First-principles data

PtAu4Cu3 in Pmmm / PET-OMAD-S (machine-learned potential) / ΔE_f -0.04 eV per atom
CaFeOS in Cmc2_1 / DFT (PBEsol) / ΔE_f -1.67 eV per atom
Rb2CaMgSb2 in P-4m2 / r2SCAN meta-GGA / ΔE_f -0.86 eV per atom
Pb2La2ZnW2O12 in R-3 / SCAN (remark: doubtful: it includes the strain energy of another functional's geometry) / ΔE_f -2.51 eV per atom
Rb2GeBr2I2 in I4/mmm / PET-OMAD-S (machine-learned potential) / ΔE_f -1.27 eV per atom
CuGe4Se5 in Immm / r2SCAN meta-GGA / ΔE_f -0.13 eV per atom
Cd2SeTe in P4/nmm / r2SCAN meta-GGA (remark: doubtful: it includes the strain energy of another functional's geometry) / ΔE_f -0.50 eV per atom
Sn2Se3 in R-3m / r2SCAN+rVV10 / ΔE_f -0.43 eV per atom
LiLaS2 in R-3m / MACE-MPA-0+D3(BJ) (machine-learned potential) / ΔE_f -1.96 eV per atom
MgZnSiAl2 in I4mm / DFT (PBEsol) / ΔE_f -0.01 eV per atom
Pb2Cd6Se4Te3S in Fmm2 / r2SCAN meta-GGA / ΔE_f -0.58 eV per atom
Pd2CuAuZn in Cmcm / vdW-DF-C09 (remark: doubtful: it includes the strain energy of another functional's geometry) / ΔE_f -0.28 eV per atom
Cr4N in Pm-3m / MS-PBEl (remark: doubtful: a missing or small moment may come from starting with too little spin, or none) / ΔE_f 0.21 eV per atom
Zr2VMnGe2 in P-4m2 / r2SCAN meta-GGA (remark: doubtful) / ΔE_f -0.72 eV per atom
Y3Ni2Ag3 in P-62m / MACE-MPA-0 (machine-learned potential) / ΔE_f -0.37 eV per atom
YNi4Ga2Al in R-3m / DFT-LDA (remark: doubtful: it includes the strain energy of another functional's geometry) / ΔE_f -0.55 eV per atom